Simulation summary

| Crystal | Space group | System | Theory | Remark | Result |
|---|---|---|---|---|---|
| YbOBr | No. 129 | 2D form, 3 monolayers | sX-LDA | - | cleaving energy 0.11 J m⁻² |
| Li2CaGe | Fm-3m | Cd substituting for Li, 1 in 32 | r²SCAN | - | substitution energy E_sub 1.20 eV |
| Cu2CdSiS2Se2 | No. 5 | Sb(Cd), 1/4 substitution | r2SCAN+D3(BJ)-ATM | doubtful: the moment doesn't fit the electron count, so bands are partly filled on this k-mesh | net spin magnetization integrated over the cell 0.778 μ_B; largest local magnetic moment (spin contribution) 0.258 μ_B |
| Zr2FePtAs2 | No. 122 | - | HSE | - | ΔE_f -0.81 eV/atom |